Computed values

[HSE06-D3(BJ)//r2SCAN+rVV10 with a CCSD(T) cluster correction] Si(111) with every top Si atom bearing a single F, etch step (*Si)3Si• + HCl(g) → (*Si)3SiCl + H(g) (the dangling bond taking Cl from HCl), lateral cell area of 1.15 nm² (remark: this method missed its lab check on barriers; semilocal DFT tends to lower or remove radicals' barriers): activation energy from the adsorbed state = 1.10 eV, saddle-point energy relative to the separated reactants = 0.88 eV, barrier for the reverse step, starting from the adsorbed products = 0.49 eV
[ωB97M-V//r2SCAN+rVV10] amorphous InGaZnO4 with 6.9 OH per nm², reaction O-Ta(NtBu)(NEt2)2* + H2O → O-Ta(NtBu)(NEt2)(OH)* + HNEt2 (co-reactant's ligand exchange; following O-H* + Ta(NtBu)(NEt2)3 → O-Ta(NtBu)(NEt2)2* + HNEt2; the grafted Ta is bonded to two O of the surface), 1.16 nm² cell (remark: r2SCAN+rVV10 missed its lab check on barriers; a higher saddle may lie on the way; one patch of a glass that a learned potential made; the reference surface relaxed to a lower form): activation energy from the adsorbed state = 0.88 eV, ΔETS with reactants at infinite separation as reference = -0.04 eV, ΔE‡_rev (adsorbed products) = 0.81 eV